Calculated properties

[SevenNet-l3i5 (machine-learned potential)] TiRuPtAl [P4mm]: G_VRH = 51.87 GPa, Young's modulus (Voigt–Reuss–Hill average) = 145.2 GPa, C11 = 266.6 GPa, C12 = 229.2 GPa, C13 = 216.8 GPa, C33 = 314.4 GPa
[MACE-MPA-0 (machine-learned potential)] Hf5NbC2N4 [P-3m1]: G_VRH = 151.9 GPa, Young's modulus (Voigt–Reuss–Hill average) = 385.9 GPa, C11 = 484.1 GPa, C12 = 177.8 GPa, C13 = 192.5 GPa, C33 = 426.8 GPa